Computed values

ScCd3 in P63/mmc, (0001) surface / DFT (r2SCAN) / work function: 3.95 eV
orthorhombic B$_{2}$Ru$_{2}$Sr in Fddd / DFT (r2SCAN) / density: 6.82 g/cm³ / energy above competing phases: 54 meV/atom / cohesive energy: 5.69 eV/atom / states at Fermi level: 0.45 per eV per atom
cubic Ir$_{4}$Mg$_{3}$Sn in Im$\bar{3}$m / DFT (r2SCAN) / volume: 15.2 Å³ per atom
rhombohedral Cs$_{4}$H$_{6}$Sr(01$\bar{1}$2) in R$\bar{3}$c / DFT (r2SCAN) / surface energy: 0.23 J/m²
tetragonal Cu$_{2}$MgO$_{4}$ in I4$_{1}$/a / hybrid DFT (HSE06) / volume: 9.6 Å³ per atom
PbLa2S4 in I-42d / r2SCAN+rVV10 / density: 6.03 g/cm³ / energy above competing phases: 4 meV/atom / cohesive energy: 5.39 eV/atom
cubic pyrochlore scandium digermanate / hybrid DFT (HSE06) / least vertical distance from the electrons' band to the next, near its edge, in HSE06, up to 5 eV: 0.00 eV
monoclinic CaO$_{4}$Y in Cm / DFT (r2SCAN) / lowest optical vibration at Γ: 129 cm⁻¹
triclinic HNi$_{2}$O$_{6}$Te in P1 / DFT (r2SCAN) / volume: 10.2 Å³ per atom
tetragonal Ag$_{4}$Mg$_{2}$Sr in I4/mmm / r2SCAN+rVV10 / volume: 20.9 Å³ per atom
Ca4ZnO5 in I4, (130) surface / band alignment (HSE06, as a correction to r2SCAN+rVV10) / limiting barrier from CdTe by HSE06: -0.61 eV / barrier for holes from CdTe by HSE06 at the most stable face: -0.61 eV / barrier for electrons from CdTe by HSE06 at the most stable face: 3.98 eV
HgIn4P4S in R3m / hybrid DFT (HSE06) / calculated band gap: 1.13 eV
Cu3AsSe4 in I-42m / DFT (r2SCAN) / density: 5.64 g/cm³ / energy above competing phases: -9 meV/atom / cohesive energy: 3.28 eV/atom / states at Fermi level: 0.25 per eV per atom [experiment: density = 5.61 g/cm³]
Fe5Pt6Al in Cmmm / DFT (r2SCAN) / largest atomic moment: 3.32 μB / magnetisation: 1.24 T / size of the spin polarisation at Fermi level: 51 % / lead of parallel spins over the best other order: 23 meV per magnetic atom
Sr3CaIr2O9 in P21/c / DFT (r2SCAN) / bulk modulus: 146 GPa
Zn2BeO3 in Cc, (101) surface / DFT (r2SCAN) / surface energy: 1.21 J/m²
cubic CaMg$_{3}$S$_{16}$Zn$_{12}$ in I$\bar{4}$3m / DFT (r2SCAN) / calculated band gap: 2.86 eV
rhombohedral MoO$_{12}$Y$_{6}$ in R$\bar{3}$ / r2SCAN+rVV10 / volume: 13.4 Å³ per atom
MgAuZn in Cmcm / r2SCAN+rVV10 / bulk modulus: 88 GPa
monoclinic CN$_{2}$Sc$_{6}$(20$\bar{1}$) in C2/m / DFT (r2SCAN) (remark: on (20−1), nearest to Sc) / barrier to splitting gaseous H2 in r2SCAN: 0.2 eV / transition-state energy for splitting H2 in r2SCAN: 0.20 eV
inverse spinel dizinc stannate in Imma / G₀W₀@r2SCAN / calculated excess of the least direct gap over the band gap by G0W0, before the exciton: 0.03 eV
tetragonal Cl$_{4}$Rb$_{2}$Se(301) in I4/mmm / DFT (r2SCAN) / surface energy: 0.15 J/m²
monoclinic C$_{6}$HfNb$_{5}$ in C2/m, point defect He$_{i}$ / DFT (r2SCAN) / binding energy of one added He atom: -5.32 eV / volume that one added He atom takes up: 6.0 Å³ / change of the cell's net moment with one He atom added: 0.00 μB
trigonal Al$_{42}$C$_{18}$N$_{18}$O in P31m, without spin polarization / DFT (r2SCAN) / formation energy: -0.77 eV per atom
hexagonal RbTe$_{2}$Y in P6$_{3}$/mmc / DFT (r2SCAN) / formation energy: -1.66 eV per atom
monoclinic Ag$_{2}$GeHgS$_{3}$Se in Cm / DFT (r2SCAN) / bulk modulus: 53 GPa
M'-LuTaO4 in P2/c / DFT (r2SCAN) / bulk modulus: 134 GPa
monoclinic Bi$_{2}$O$_{9}$Te$_{3}$ in P2$_{1}$/c / hybrid DFT (HSE06) / formation energy: -1.02 eV per atom
hexagonal HgLaPd in P$\bar{6}$2m, point defect Vac$_{La}^{0}$ / DFT (r2SCAN) / change of the net moment by a vacancy: 0.00 μB
orthorhombic AlCuPu(121) in Imma / DFT (r2SCAN) / adsorption energy of H2O by r2SCAN: -0.88 eV / adsorption energy of NH3 by r2SCAN: -0.97 eV / adsorption energy of H2O less that of NH3 by r2SCAN: 0.091 eV
tetragonal Ag$_{2}$O$_{2}$Sr(100) in I4$_{1}$/amd / DFT (r2SCAN) / surface energy: 0.62 J/m²
hexagonal InLaNi in P$\bar{6}$2m / DFT (r2SCAN) / mean energy of a set of vacancies: 1.39 eV